DFT results

| Formula | Space group | Method | Remark | Mixing enthalpy with respect to Pnma SnSCNF and Pnma SnSeCNF [meV per atom] |
|---|---|---|---|---|
| Sn₂SeSC₂N₂F₂ | Pmn2₁, no. 31 | HSE06 hybrid DFT | doubtful: it includes the strain energy of another functional's geometry | -0.015 |